First-principles data

Formula & Space group & Case & Method & Result \\
\hline
O at the Σ11 (113)[1$\bar{1}$0] symmetric tilt grain boundary in fcc Al & - & interstitial segregant, 7.56 atoms/nm² of boundary & r2SCAN & shortest O–Al interatomic distance 1.86 angstrom; normal expansion relative to the clean grain boundary 0.38 angstrom \\
NiAl & Pm$\bar{3}$m, no. 221 & off-center F_Ni paired with off-center O_Ni, CsCl type structure, 108-site supercell, 2.57 Å apart, on lattice sites 2.86 Å apart, sharing no host neighbours, F beside 4 Al, O beside 4 Al and 1 Ni & r2SCAN & minimum O-Al distance 1.97 angstrom; off-center displacement of O 1.16 angstrom \\